tetragonal LiGe (lithium germanide) (I4_1/amd, no. 141) by DFT (r2SCAN) => E_form -0.26 eV per atom
hexagonal CaMn3Fe3P4 (calcium manganese iron phosphide) (P-6m2, no. 187) by DFT (r2SCAN) => average volume per atom 13.4 Å³ per atom